LDA predicts that fluorite-type NiSi₂ has a lowest zone-centre optic mode frequency (negative when imaginary) of 312.2 1/cm.
r²SCAN gives trigonal Te (+2% biaxial strain in the (0001) plane, other dimensions held) a lowest zone-centre optic mode frequency (negative when imaginary) of 77.04 1/cm.